First-principles data

At the HSE06 level, epsilon-Ag3Sn (+2% (100) biaxial strain) shows an average in-plane stress (tensile positive) of 2.236 GPa.
According to r2SCAN, cubic Ba6SnO8 (Fm-3m, #225) (+3% (001) biaxial strain) has an average in-plane stress (tensile positive) of 3.733 GPa.